Simulation summary

According to HSE06 ΔSCF on r2SCAN geometries, a Zn atom (with a share of the trapped electrons; neighbours O at 1.85 and 2.05 Å; nearest metal In at 2.53 Å; 2.18 Å from the defect) at an O vacancy (charge 0; the missing O was bonded to 1 In and 2 Zn; nearest metals In at 2.0 Å, Zn at 2.2 Å, Zn at 2.6 Å, Ga at 3.1 Å and Ga at 3.3 Å) in InGaZnO4 (amorphous, low density, 4.75 g/cm³) (remark: not checked against measurements; a learned potential made the glass; includes a lasting rearrangement of the glass) has a Zn 2p core-level shift (CLS) from the mean Zn binding energy in the pristine film of 0.35 eV.